Computed values

model SiOCH: methylated a-SiO2, 2.8 Si-CH3 nm⁻², 1.4 OH nm⁻², reaction [C2H3O2]* + MoO2Cl2 → Cl* + [C2H3O2]MoO2Cl at a full inhibitor layer of acetic acid (bound by AcOH + OH* → C2H3O2* + H2O; 0.7 per nm²), 1.45 nm² cell, gas at 10 Pa by transition-state theory on ωB97M-V//r2SCAN+rVV10 (remark: not checked against measurements; an unconfirmed saddle; one patch of a glass that a learned potential made; the slab may have a lower form; with estimated vibrations) => log10 of the rate constant of the reaction from the adsorbed state in s⁻¹ (400 °C) 2.5
NH2/NH-terminated amorphous Si3N4 (4.3 NH2/nm², 4.3 NH/nm²), reaction N-H* + HfCpCl3 → N-HfCl3* + CpH (HfCpCl3 = trichloro(cyclopentadienyl)hafnium), 1.16 nm² cell, gas at 10 Pa by transition-state theory on ωB97M-V//r2SCAN+rVV10 (remark: r2SCAN+rVV10 missed its lab check on sticking probabilities; its edge-sharing tetrahedra may be unusually reactive; one patch of a glass that a learned potential made; the slab has a lower form; with estimated vibrations) => log10 of the rate constant of the reaction from the adsorbed state in s⁻¹ (250 °C) -6.8